Computed values

- Cs2NH5 in #8: r2SCAN meta-GGA directionally averaged hole effective mass (harmonic mean) 1.284 m0
- Sc4ZrAg5 in P4/mmm, (110) surface, 7.1 Å film: PET-OMat-S (machine-learned potential) surface energy 1.06 J/m²
- PuNiC2 in #38, sulfur at the carbon position (S_C), S doping level: 12.5%: DFT (PBEsol) density of states within about 0.4 eV of the Fermi energy 1.541 states/eV per atom, degree of spin polarisation around E_F 73.44 %, M_tot per cell 20.91 μ_B, highest spin moment of any atom 4.542 μ_B
- Ge2BiSb3Te8 in #8: N12 computed widest gap in the density of states around E_F 0.291 eV, computed HOMO-LUMO gap 0.291 eV
- GeSi3C3Sn in P3m1: r2SCAN meta-GGA E_form 0.35 eV/atom
- A15 Mo3Sn, sodium at the tin position (Na_Sn), 1 in every 8 substituted: r²SCAN+SOC substitutional energy 3.13 eV
- Sc3P2 in #62, (010) slab, d_slab = 7.5 Å: WC density of states within about 0.2 eV of the Fermi energy 0.892 states/eV per atom
- LiCaSn in #187, (11-20) slab, d_slab = 9.7 Å: mBEEF (remark: doubtful: it includes the strain energy of another functional's geometry) surface energy 0.76 J/m²
- Al3PAs2 in Imm2, (010) surface, 6.0 Å film: DFT-LDA conduction band minimum below the vacuum level 5.24 eV
- AsSeCl in #12: HSE12 CBM effective mass 0.56 m0
- CoTeBr in #160: HLE17 CBM effective mass 0.98 m0
- LaZnSi in #187: rev-vdW-DF2 (remark: doubtful: it includes the strain energy of another functional's geometry) E_form -0.65 eV/atom